Ca2Mo3O8 [P63mc], at 600 K
functional: r²SCAN+U
heat-carrier mean free path (median): 19 nm
κ-weighted median phonon speed: 2.7 km/s
median lifetime of heat-carrying phonons: 6.5 ps

Sr3FeRhO6 [R-3c, #167], at 300 K
functional: r²SCAN+U
heat-carrier mean free path (median): 21 nm
κ-weighted median phonon speed: 3.2 km/s
median lifetime of heat-carrying phonons: 6.1 ps

CdO [I4/mcm], at 300 K
functional: r2SCAN meta-GGA
heat-carrier mean free path (median): 66 nm
κ-weighted median phonon speed: 2.2 km/s
median lifetime of heat-carrying phonons: 23 ps

GdF3 (gadolinium fluoride) [Pnma, #62], at 300 K
functional: r2SCAN meta-GGA
heat-carrier mean free path (median): 19 nm
κ-weighted median phonon speed: 2.7 km/s
median lifetime of heat-carrying phonons: 6.6 ps

ordered MgTe0.25Se0.75 [R3m, #160], at 300 K
functional: r²SCAN+rVV10
heat-carrier mean free path (median): 66 nm
κ-weighted median phonon speed: 2.2 km/s
median lifetime of heat-carrying phonons: 29 ps

Sr3MnTiO7 [I4mm, #107], at 600 K
functional: r²SCAN+U
heat-carrier mean free path (median): 5.4 nm
κ-weighted median phonon speed: 3.8 km/s
median lifetime of heat-carrying phonons: 1.8 ps

MnPt3O8 [R-3m], at 300 K
functional: r²SCAN+rVV10
heat-carrier mean free path (median): 190 nm
κ-weighted median phonon speed: 3.5 km/s
median lifetime of heat-carrying phonons: 43 ps

β-niobium oxynitride, at 600 K
functional: r2SCAN meta-GGA
heat-carrier mean free path (median): 19 nm
κ-weighted median phonon speed: 4.1 km/s
median lifetime of heat-carrying phonons: 4.2 ps

ordered SrBr1.6Cl0.4 [P4/n, #85], at 300 K
functional: r²SCAN+rVV10
heat-carrier mean free path (median): 14 nm
κ-weighted median phonon speed: 1.7 km/s
median lifetime of heat-carrying phonons: 6.7 ps

La3MgAlS7 [P63], at 300 K
functional: r2SCAN meta-GGA
heat-carrier mean free path (median): 50 nm
κ-weighted median phonon speed: 2.5 km/s
median lifetime of heat-carrying phonons: 15 ps

tetragonal lanthanum oxychloride, at 300 K
functional: r2SCAN meta-GGA
heat-carrier mean free path (median): 13 nm
κ-weighted median phonon speed: 2.5 km/s
median lifetime of heat-carrying phonons: 6.0 ps

Y2V2O7 [P-1, #2], at 600 K
functional: r²SCAN+U
heat-carrier mean free path (median): 20 nm
κ-weighted median phonon speed: 3.2 km/s
median lifetime of heat-carrying phonons: 5.2 ps

La3CuO2S3 [Pnma, #62], at 600 K
functional: r2SCAN meta-GGA
heat-carrier mean free path (median): 17 nm
κ-weighted median phonon speed: 2.4 km/s
median lifetime of heat-carrying phonons: 5.7 ps

Sr3CoInO6 [R-3c, #167], at 600 K
functional: r²SCAN+U
heat-carrier mean free path (median): 18 nm
κ-weighted median phonon speed: 3.2 km/s
median lifetime of heat-carrying phonons: 5.0 ps

BaYbSi4N7 [P63mc, #186], at 600 K
functional: r2SCAN meta-GGA
heat-carrier mean free path (median): 61 nm
κ-weighted median phonon speed: 3.8 km/s
median lifetime of heat-carrying phonons: 12 ps

ZnScCrO4 [Imma, #74], at 300 K
functional: r²SCAN+U
heat-carrier mean free path (median): 170 nm
κ-weighted median phonon speed: 3.8 km/s
median lifetime of heat-carrying phonons: 41 ps

Ba3GdInS6 [R-3c], at 600 K
functional: r²SCAN+rVV10
heat-carrier mean free path (median): 17 nm
κ-weighted median phonon speed: 2.3 km/s
median lifetime of heat-carrying phonons: 6.2 ps

LiB6C [Amm2], at 600 K
functional: r2SCAN meta-GGA
heat-carrier mean free path (median): 66 nm
κ-weighted median phonon speed: 8.5 km/s
median lifetime of heat-carrying phonons: 7.3 ps

Sr3ZnPdO6 [R-3c], at 300 K
functional: r2SCAN meta-GGA
heat-carrier mean free path (median): 13 nm
κ-weighted median phonon speed: 3.0 km/s
median lifetime of heat-carrying phonons: 3.8 ps

CoCr2Se3S [Cm], at 300 K
functional: r2SCAN meta-GGA
heat-carrier mean free path (median): 24 nm
κ-weighted median phonon speed: 2.7 km/s
median lifetime of heat-carrying phonons: 8.4 ps

TaO(AsO4) [P4/n, #85], at 600 K
functional: r2SCAN meta-GGA
heat-carrier mean free path (median): 15 nm
κ-weighted median phonon speed: 2.8 km/s
median lifetime of heat-carrying phonons: 5.2 ps

MoBr3 (molybdenum tribromide) [P63/mcm, #193], at 600 K
functional: r²SCAN+U+rVV10
heat-carrier mean free path (median): 8.1 nm
κ-weighted median phonon speed: 2.3 km/s
median lifetime of heat-carrying phonons: 3.7 ps

InIrO4 [P21/c], at 300 K
functional: r2SCAN meta-GGA
heat-carrier mean free path (median): 53 nm
κ-weighted median phonon speed: 3.0 km/s
median lifetime of heat-carrying phonons: 15 ps

SiS2 (silicon disulfide) [P21/c, #14], at 600 K
functional: r²SCAN+rVV10
heat-carrier mean free path (median): 9.9 nm
κ-weighted median phonon speed: 2.2 km/s
median lifetime of heat-carrying phonons: 4.1 ps

InZr3F15 [R-3c, #167], at 300 K
functional: r2SCAN meta-GGA
heat-carrier mean free path (median): 5.1 nm
κ-weighted median phonon speed: 2.4 km/s
median lifetime of heat-carrying phonons: 2.0 ps

pyrochlore-type Pd2In2O7, at 300 K
functional: r2SCAN meta-GGA
heat-carrier mean free path (median): 180 nm
κ-weighted median phonon speed: 3.6 km/s
median lifetime of heat-carrying phonons: 29 ps

CoGe2 (cobalt digermanide) [Cmce, #64], at 300 K
functional: r2SCAN meta-GGA
heat-carrier mean free path (median): 26 nm
κ-weighted median phonon speed: 2.9 km/s
median lifetime of heat-carrying phonons: 7.3 ps

BaMnO2Se [Cmcm, #63], at 600 K
functional: r2SCAN meta-GGA
heat-carrier mean free path (median): 8.2 nm
κ-weighted median phonon speed: 3.2 km/s
median lifetime of heat-carrying phonons: 2.3 ps

Ba3Sc2MoO9 [P-3m1, #164], at 600 K
functional: r2SCAN meta-GGA
heat-carrier mean free path (median): 9.5 nm
κ-weighted median phonon speed: 3.0 km/s
median lifetime of heat-carrying phonons: 2.9 ps

InTe [R3m], at 300 K
functional: r²SCAN+rVV10
heat-carrier mean free path (median): 94 nm
κ-weighted median phonon speed: 1.4 km/s
median lifetime of heat-carrying phonons: 58 ps

Cu3CrS4 [P-43m, #215], at 300 K
functional: r2SCAN meta-GGA
heat-carrier mean free path (median): 110 nm
κ-weighted median phonon speed: 2.1 km/s
median lifetime of heat-carrying phonons: 49 ps

Ta4Rh5Sb5 [I-4, #82], at 600 K
functional: r2SCAN meta-GGA
heat-carrier mean free path (median): 60 nm
κ-weighted median phonon speed: 2.4 km/s
median lifetime of heat-carrying phonons: 21 ps